DFT results

Q: What does HSE06 with spin-orbit coupling give for AgHgSbI6 in R3, rhombohedral?
A: The valley splitting at the valence band maximum (HSE06) is 0.000 meV and the difference between the minimum direct gap and the fundamental gap (HSE06+SOC) is 0.18 eV.

Task: estimate the HSE06 with spin-orbit coupling result for TlBiF4 in P21/m, monoclinic.
Answer: valley splitting at the valence band maximum (HSE06) 0.000 meV